We ran GGA-PBEsol on 5-atom Pt cluster on the Rh(111) surface (most stable isomer lying flat on the surface) and found that its minimum Pt–Pt distance within the cluster is 2.58 Å, its shortest distance to a surface Rh atom is 2.57 Å, its net Bader charge of the cluster is -0.69 e, its μ_spin(cluster), Hirshfeld is 0.0 Bohr magnetons and its energy to detach the cluster from the support with its shape held frozen (positive if bound) is 13.53 eV.
When the Hf-Hf pair (Hf(Al)–Hf(Al)) in wurtzite aluminium nitride (+1 charge state, S = 1/2, symmetry close to Cs) is calculated with r²SCAN on HSE06 geometries, the combined contribution of all aluminum atoms to the net spin magnetisation is 0.15 electrons, the combined contribution of all hafnium atoms to the net spin magnetisation is 0.54 electrons and the combined contribution of all nitrogen atoms to the net spin magnetisation is 0.32 electrons.
We ran r²SCAN on an O atom (neighbours Zn at 1.88 Å (which has 4 O), Zn at 1.89 Å (3 O), Zn at 1.91 Å (4 O); 3.21 Å from the defect) at an O vacancy (charge 0; the missing O was bonded to 1 Ga and 3 Zn; nearest metals Zn at 1.6 Å, Zn at 1.7 Å, Ga at 1.8 Å, Zn at 2.3 Å and Zn at 3.5 Å) in gallium zinc oxide (amorphous, 1 Ga per 2 Zn) (remark: not checked against measurements; a learned potential made the glass; with the core hole its sign may differ) and found that its initial-state O 1s binding energy relative to the average for oxygen in the defect-free film is -0.56 eV and its defect-induced initial-state shift in the O 1s binding energy of the same atom is -0.30 eV.
We ran rev-vdW-DF2 on a bilayer of GaSe-type GaInS2 (S-In-Ga-S from the bottom) on GaSe-type GaInS2 (S-Ga-In-S from the bottom) in AbbA BaaB stacking (sites lettered from the bottom, anions in capitals) (remark: not checked against measurements) and found that its VBM relative to the vacuum level above is -6.095 eV and its CBM energy referenced to the top-surface vacuum level is -4.679 eV.
We ran HSE on the Ba-Sn pair (Ba(Hf)–Sn(Hf)) in monoclinic hafnium(IV) oxide (P21/c) (charge-state-specific ground-state geometry) (remark: not checked against measurements) and found that its algebraically smallest eigenvalue of Pij, the elastic dipole tensor, in the -2 charge state with EF at the valence-band edge (positive if the crystal expands) is 19.2 eV, its middle of the three eigenvalues of the elastic dipole P, charge state q = -2, Fermi level pinned at the VBM, P > 0 for expansion is 25.1 eV and its maximum eigenvalue of the elastic dipole tensor Pij for q = -2 and EF = E_VBM (positive = expansive) is 43.6 eV.
When the In-P pair (In(Ge)–P(Ge)) in alpha-germanium (at the measured lattice, charge 0, C3v symmetry, local vibrational mode: the 2nd highest of 2) is calculated with r²SCAN, the fractional contribution of the defect's phosphorus atom to the kinetic energy of the mode is 0.80, the squared amplitude of the normalised mass-weighted eigenvector on one In atom at a distance of 2.56 Å from the defect P is 0.06, the mode KE fraction on one Ge at 2.39 Å from defect P (max. of 3 values) is 0.03, the mode KE fraction on one Ge at 2.39 Å from defect P (2nd highest of 3 values) is 0.03, the kinetic energy fraction of the mode localised on the 3rd largest contributor of the 3 Ge neighbours at 2.39 Å from the defect P is 0.03 and the angle between ⟨111⟩ and the displacement of the defect P atom is 0 °.
We ran RPBE//r²SCAN+rVV10 on the etch step (*Si)2(*SiCl)Si• + Cl2(g) → (*Si)2(*SiCl)SiCl + Cl(g) (the dangling bond taking Cl from Cl2) on Si(100)-(2×1):Cl with one Cl per dimer atom (cell area 1.18 nm²) (remark: r2SCAN+rVV10 missed its lab check on barriers; a higher saddle may lie on the way; semilocal DFT tends to lower or remove radicals' barriers) and found that its forward barrier from the adsorbed state is 0.30 eV.
When a Si atom (bonded to 4 N at 1.71 to 1.84 Å; 3.1 Å from the defect's centre; 6.9 Å into the amorphous Si3N4 from the other interface) at an N vacancy (charge -2; spin moment 1 μB; 4.6 Å into the amorphous Si3N4 from the interface) in a stack of layer of SiO2 on top of Si3N4 is calculated with PBEsol ΔSCF on HSE06 geometries (remark: atoms' shifts narrowly missed their lab check; one small model of the interface; atoms move off their sites; the frozen core made Si's shifts 12% too large in test molecules), the initial-state component of the Si 2p binding-energy shift, referenced to the average peak position inside the pristine a-Si3N4 is -0.66 eV and the screening contribution to the Si 2p binding-energy shift with respect to the average inside the a-Si3N4 without the defect is -0.07 eV.
When the reaction Ir(EtCp)(cod)(g) + AlH3(N(CH3)3)(g) → IrAl(s) + cyclo[C(CHCH3)CHCHCHCH](g) + N(CH3)3(g) + 4 C2H4(g) (cod: 1,5-cyclooctadiene) is calculated with ωB97M-V with measured sublimation enthalpies and rev-vdW-DF2's formation energy of the solid (remark: this method missed its lab check), the enthalpy change of the reaction at 298 K is 0.83 eV.
We ran BEEF-vdW on rescaled rev-vdW-DF2 geometries on atomic boron on Nb(110) (boron coverage of 1.6 nm⁻², most stable position) (remark: the same calculation in rev-vdW-DF2 missed its lab check on pure metals) and found that its Ead of B with μ_B = E(BH3) − (3/2) E(H2) (gas-phase molecules, negative if exothermic) is -0.69 eV.
When the gas-phase silylation W((CH3)3CN)2(N(CH3)2)2 + SiH4 → W((CH3)3CN)2(N(CH3)2)(SiH3) + HN(CH3)2 is calculated with ωB97M-V//ωB97X-D3(BJ), the Eckart tunneling coefficient of the highest-lying transition state at 100 °C is 1.2, the Eckart tunneling coefficient of the highest-lying transition state at 200 °C is 1.1, the Eckart tunneling coefficient of the highest-lying transition state at 300 °C is 1.1 and the Eckart tunneling coefficient of the highest-lying transition state at 400 °C is 1.1.
We ran ωB97M-V with measured sublimation enthalpies on the reaction Mo(acac)3(g) + 3 BH3(g) → Mo(s) + 3 BH2OC(CH3)(CHC(CH3)(O))(g) + 3/2 H2(g) (acac: acetylacetonate) (remark: this method missed its lab check) and found that its enthalpy change of the reaction at 298 K is -5.00 eV.
We ran RPBE//rev-vdW-DF2 on an adlayer of cod on Al/Cu-terminated η2-CuAl(001) (axes b < c < a) (1.48 nm² cell, cod: 1,5-cyclooctadiene) (remark: not checked against measurements) and found that its average chemisorption or physisorption energy per adsorbate at 0.7 per nm², negative if bound is -0.36 eV, its average chemisorption or physisorption energy per adsorbate at 1.4 per nm², negative if bound is -0.21 eV, its average chemisorption or physisorption energy per adsorbate at 2.0 per nm², negative if bound is -0.15 eV and its average chemisorption or physisorption energy per adsorbate at 2.7 per nm², negative if bound is 0.16 eV.
When SiCl2N(C(CH3)(NCH3))(CH3)* → Me-amd* + SiCl2* on the Co/Si-terminated CoSi2(110) surface (Me-amd: N,N'-dimethylacetamidinate) is calculated with harmonic transition-state theory on rev-vdW-DF2 (remark: this method missed its lab check on barriers), the decadic logarithm of the forward rate coefficient in s⁻¹ at 200 °C is 10.9, the decadic logarithm of the forward rate coefficient in s⁻¹ at 300 °C is 11.5, the decadic logarithm of the forward rate coefficient in s⁻¹ at 400 °C is 11.9 and the log10(k_rev/s⁻¹) at 300 °C, per site at unit coverages is 9.3.
When the Al-Al pair (Al(Zr)–Al(Zr)) in monoclinic zirconium(IV) oxide (P21/c) (charge -1, spin 1/2, about C1 symmetry, nucleus: Al with 6 O at 1.88 to 2.01 Å, part of the defect, 1.92 Å from the atom with the most spin) is calculated with HSE (remark: this charge is never the stable one), the aluminum-27 nuclear quadrupole coupling eQV_zz/h is 3.53 MHz, the asymmetry of the EFG tensor is 0.23, the Voronoi spin population of the atom is -0.007 electrons, the local s-channel spin population (PAW-sphere projection) is -0.002 electrons, the p-projected spin magnetization within the atom's PAW sphere is -0.004 electrons and the d-orbital spin population in the atom's PAW sphere is -0.001 electrons.
When a single W adatom on N-covered Cu(111) (θ_N = 0.25 ML) is calculated with r²SCAN+rVV10 (remark: the added element's arrangement is assumed), the nearest-neighbor N distance at the saddle point of the minimum-barrier hop is 1.72 Å, the height above the topmost atom of the clean surface at the saddle point of the lowest-barrier hop is 0.90 Å, the Bader charge at the transition state of the lowest-barrier hop is 0.99 e and the magnitude of the adatom's Hirshfeld spin moment at the transition state of the lowest-barrier hop is 1.63 Bohr magnetons.
When the band of the bend of GeH bonded to three Si (mixed with the bend of GeH bonded to two Ge and Si; 2 modes per cell) on Si0.5Ge0.5(100) dimer row with OH on Si and H on Ge in every dimer, alternating side to side (1.2 nm² surface cell) is calculated with rev-vdW-DF2 (remark: not checked against measurements; one random arrangement of the alloy), the surface-normal component of the infrared intensity per cell is 1.6 km/mol.
When interstitial H near the interface of Al2O3 on cation-terminated In0.5Ga0.5As(001) (0.1 Å into the amorphous Al2O3 from interface 1, the upper cation-terminated (001) face of In0.5Ga0.5As against Al2O3, bonded to 1 O at charge +1, bonded to 1 O at charge -1, Fermi level at the VBM of In0.5Ga0.5As, against H2 molecules) is calculated with r²SCAN (remark: one site in one model; not checked against measurements), the formation energy of the +1 charge state is -0.38 eV.
We ran r²SCAN+rVV10//rev-vdW-DF2 on N2H4 on Ru(10-15) in the presence of preadsorbed EtCp (1.8 ligands/nm²) (supercell area of 1.69 nm²) (remark: the same calculation in rev-vdW-DF2 missed its lab check on clean surfaces) and found that its E_ads (negative if bound) is -1.58 eV.
We ran HSE on C on O's site next to Mg on Hf's site in HfZrO4 (Pc) (polar orthorhombic phase, Hf and Zr in alternate (001) planes, charge -1, spin 1/2, on the O site with 2 Hf and 1 Zr at a mean 2.11 Å, about C1 symmetry, nucleus: O with 1 C at 1.40 Å, 1 Mg at 2.01 Å and 1 Zr at 2.14 Å, 1.4 Å from the atom with the most spin) and found that its p-projected spin magnetization within the atom's PAW sphere is 0.088 electrons.
We ran r²SCAN+rVV10 on HfO2 + 6.25 at.% Er (cation basis), orthorhombic Pbca, antipolar, with 1.56% of O sites empty to balance the dopant charge (lattice-matched to the polar phase's (111) plane under 0% biaxial strain, own minimum-energy orientation, cation disorder from a single Hf30Er2O63 SQS) and found that its effective number of nearest neighbors of Er is 6.9, its mean bond length around Er is 2.276 Å, its effective number of nearest neighbors of Hf is 6.7, its mean bond length around Hf is 2.128 Å, its effective number of nearest neighbors of O is 3.4 and its mean bond length around O is 2.133 Å.
We ran RPBE on rescaled r²SCAN geometries on C trapped at a vacancy of N in TiAlN2 (I41/amd) (remark: not checked against measurements) and found that its common logarithm of the vacancy content per matrix atom that puts half of the C in C–vacancy complexes at 100 °C is -80.4, its common logarithm of the vacancy content per matrix atom that puts half of the C in C–vacancy complexes at 400 °C is -44.6 and its common logarithm of the vacancy content per matrix atom that puts half of the C in C–vacancy complexes at 800 °C is -27.9.
We ran TASK on r²SCAN geometries on α-phase Ga2O3 (R-3c) where Ge occupies 1.56% of the Ga sites, dopant density 6.5 × 10²⁰ cm⁻³ (periodically doped with neutral impurities, r2SCAN cell parameters from before doping, excluding SOC) (remark: the same calculation in HSE06 missed its lab check) and found that its computed host band gap change from the same number of free electrons alone (jellium countercharge, no dopant atoms) is -0.018 eV, its electron optical effective mass (undoped host, same electron concentration, jellium background) is 0.387 m₀ and its unscreened plasma frequency of the undoped host with the same number of electrons in a jellium background is 1.52 eV.
When the band of the scissor of NH2 bonded to Hf (mixed with the scissor of NH2 bonded to Si; one mode per cell) at the reacting site before the step N-Hf(NH2)(NMe2)2* + NH3 → N-Hf(NH2)2(NMe2)* + HNMe2 (earlier: Hf(NMe2)4 binds at N-H and loses NMe2 as HNMe2, then NH3 replaces the grafted group's NMe2 with NH2, releasing HNMe2) on β-Si3N4(0001) with 6.0 NH2/nm² and 6.0 NH/nm² (1.5 nm² surface cell) is calculated with GGA-PBEsol (remark: such values missed their lab check in r2SCAN+rVV10), the ω_harm is 1479 cm^-1.
When AlAs (F-43m) with C on 3.12% of the As sites (6.8×10²⁰ cm⁻³) (periodic array of neutral dopants, at the undoped r2SCAN lattice, no spin-orbit coupling) is calculated with r²SCAN (remark: not checked against measurements), the Fermi level position below the VBM in a rigid-band model of the undoped host with the same number of holes is 0.144 eV and the Fermi-level density of states N(EF) for the same number of holes in rigid host bands is 7e+21 per eV per cm³.
When interstitial Sc in amorphous Si2N2O (charge state q = +1, lowest-energy site per supercell, averaged over supercells) is calculated with r²SCAN (remark: a learned potential made the glass; the guest binds to a flaw of the glass in some cells), the total magnetisation is 0.0 Bohr magnetons.
When the band of the Al-O stretch of OH bonded to Al (mixed with the motion of the slab's own bonds; the higher in wavenumber of 2 such; one mode per cell) at the reacting site before the step O-H* + HfCl4 → O-HfCl3* + HCl on a-Al2O3 terminated by OH at an areal density of 7.2 nm⁻² (1.1 nm² surface cell) is calculated with GGA-PBEsol (remark: one small patch, and a learned potential made the glass; other bonds also changed, which the equation doesn't show), the mean length of the bonds involved in the stretch is 1.726 Å.
When a C atom (in C4F5; bonded to C and F, and to O of the surface) of reacted hexafluorobutadiene (split into C4F5 (on Mg and O) and F (on Mg)) on clean (100) surface of MgO (at a coverage of 0.71/nm²) is calculated with PBEsol ΔSCF on r²SCAN+rVV10 geometries (remark: not checked against measurements; other products may be lower), the ΔBE(C 1s) vs. C bonded to 2 F and C in C4F6(g) is -3.01 eV.
When (V_N + F) near the interface of GaN(0001) with overlying Al2SiO5 (distance from interface 2 0.8 Å, within GaN, (000-1) N-face in contact with Al2SiO5) is calculated with HISS (remark: one site in one model; includes a wider rearrangement of the stack; its depth differs with its charge; not checked against measurements), the F binding energy at fixed charge state q = 0 (free-atom reference, positive = bound) is 5.66 eV and the BE w.r.t. free F atom (positive = bound, EF at GaN CB edge) is 5.66 eV.
When a lone Zn adatom at a step of Ag(100) whose edge runs along a close-packed row is calculated with transition-state theory on r²SCAN+rVV10 (remark: this method missed its lab check on barriers; a lower route may have been missed), the hop-over (roll-over) step-descent rate per path at 25 °C is 75000 s⁻¹, the hop-over (roll-over) step-descent rate per path at 100 °C is 2.8e+06 s⁻¹, the hop-over (roll-over) step-descent rate per path at 250 °C is 1.8e+08 s⁻¹ and the hop-over (roll-over) step-descent rate per path at 400 °C is 1.8e+09 s⁻¹.
We ran rev-vdW-DF2 + harmonic transition-state theory on hydrogen diffusion from below toward the Pd(111) surface (10.1×10¹⁴ H atoms/cm² adlayer (6 per cell), weakest-bound atom, others on the surface, most stable site 2.15–4.3 Å deep → most stable site ≤ 2.15 Å deep, no tunneling correction) (remark: not checked against measurements) and found that its common logarithm of the first-order rate constant (s⁻¹) at 200 °C is 9.4, its common logarithm of the first-order rate constant (s⁻¹) at 300 °C is 9.9 and its common logarithm of the first-order rate constant (s⁻¹) at 400 °C is 10.2.
When HF adsorbed on Ru/Si-terminated CsCl-type RuSi(110) precovered with 10.3 F per nm² (0.97 nm² cell) is calculated with rev-vdW-DF2 (remark: the surface itself rearranges; the layer rearranges into a lower form than its reference; the layer has a lower arrangement that the search missed; the search may have missed a lower arrangement of the layer; may include a further rebuilding of the surface; the layer is metastable), the net Bader charge of the adsorbate is 0.04 e, the adsorption-induced work function change is -0.19 eV and the highest harmonic vibrational frequency of the adsorbate is 3286 cm^-1.